According to r2SCAN ΔSCF on r2SCAN+rVV10 geometries, a surface Mo atom (bonded to O and 10 Mo, and to S of the adsorbate; 1.1 Å below the adsorbate-free surface's top heavy atom) beside reacted MeSH (split into CH3S (on Mo) and H (on Mo)) on Mo(110)-(2×1) with 0.5 ML of O in threefold hollow sites (0.89 nm⁻² coverage) (remark: its lab check passed, but had no case like this; other products may be lower) has a core-level Mo 3d5/2 binding energy (from the Fermi level, calibrated to one measured line) of 228.11 eV, a core-level Mo 3d5/2 binding-energy shift (relative to the substrate's own line) of 0.22 eV, an initial-state part of the Mo 3d5/2 shift (relative to the substrate's own line) of 0.31 eV and a final-state (screening) part of the Mo 3d5/2 shift (relative to the substrate's own line) of -0.09 eV.